Computed values

At the HSE06 ΔSCF on r²SCAN+rVV10 geometries level, an F atom (in ClF, which has no bond to the surface; bonded to Cl) of reacted ClF3 (split into ClF (with no bond to the surface) and 2 × F (on Si)) on H-terminated Si(111) (one H per top-layer Si atom) (coverage = 0.87/nm2) (remark: not checked against measurements; other products may be lower; less sure, as electrons probably drifted into a level that the hole pulls down; a charge-transfer final state, so the main line may lie higher) shows a F 1s binding energy shift with respect to the mean F bonded to Cl in the free ClF3 molecule (3 atoms) of -3.27 eV.
According to PBEsol ΔSCF on r²SCAN geometries, a fluorine-on-oxygen substitution paired with a lanthanum-on-hafnium substitution in baddeleyite-type hafnium(IV) oxide (charge 0, on the O site with 3 Hf at 2.04 to 2.14 Å, atom: F with 2 Hf at 2.17 Å, 1 La at 2.46 Å and 6 O at 2.62 to 2.75 Å, part of the defect) (remark: such values missed their lab check, which had only other elements) has a F 1s core-level binding energy shift relative to substitutional F on the O site in charge state +1 of -0.52 eV.
According to r²SCAN ΔSCF on r²SCAN+rVV10 geometries, an F atom (bonded to Si of the surface) of adsorbed atomic F on SiO2(101) (α-cristobalite, single SiOH: 4.9 nm⁻²) (coverage = 0.61/nm2) (remark: not checked against measurements; at best metastable, as a reacted form is lower; a bond of the surface opens) has a F 1s binding energy shift relative to F bonded to H in gas-phase HF of -1.98 eV, an initial-state contribution to the F 1s core-level shift relative to F bonded to H in gas-phase HF of 0.20 eV and a screening contribution to the F 1s binding energy shift with respect to F bound to H in gaseous HF of -2.18 eV.